Calculated properties

When a surface Hf atom (bonded to 6 O, and to Cl of the adsorbate; 1.1 Å below the adsorbate-free surface's top heavy atom) beside intact adsorbed HfCl4 on clean monoclinic HfO2(001) surface (coverage 0.95 × 10¹⁴ cm⁻²) is calculated with r²SCAN ΔSCF on r²SCAN+rVV10 geometries (remark: its lab check passed, but had no case like this; the surface is metastable, as it has a lower form; partly dissociated, with a bond stretched by over 18%; its calibration, in a metal, may not carry over; a bond of the surface opens; less sure for a transition metal in a compound), the EB(Hf 4f7/2) (adsorbate-free surface E_vac = 0, calibrated to one experimental line) is 22.27 eV.